α-Al2O3 in R-3c, C on Al's site next to a vacancy of Al, in its lowest form at each charge | hybrid DFT (HSE06) (remark: the spin is unsure; the supercell may bias an open shell's anisotropy; not checked against measurements) | slope of the formation energy with tensile biaxial strain in the (001) plane (charge 0): 31 meV/% | slope of the formation energy with tensile strain under uniaxial stress along [100] (charge 0, minimum over orientations): 1 meV/% | slope of the formation energy with tensile strain under uniaxial stress along [100] (charge 0, maximum over orientations): 26 meV/%
gas-phase dissociation GaCl2(hfac) → GaCl(hfac) + Cl, hfac: hexafluoroacetylacetonato | r2SCAN-D4//ωB97X-D3(BJ) (remark: not checked against measurements) | bond dissociation energy at 0 K: 4.33 eV
clean Cu(111) surface, Si atom (bonded to 3 Cl, and to Cu of the surface) of intact adsorbed SiCl3, areal coverage of 1.14 per square nanometer | r2SCAN+rVV10 | shortest bond length Si-Cl: 2.06 Å | longest bond length Si-Cl: 2.12 Å | bond length Si-Cu (to the surface): 2.24 Å | height above the adsorbate-free surface's top heavy atom: 2.1 Å
HCOO on F-precovered Ru(0001) (11.8 F/nm²), simulation cell of 1.02 nm² in the surface plane | r2SCAN+rVV10//rev-vdW-DF2 (remark: the same calculation in rev-vdW-DF2 missed its lab check on clean surfaces) | formation energy (against H2O(g), CH4(g) and H2(g)): 1.68 eV | change in adsorption energy from the clean surface (positive if weaker): 0.95 eV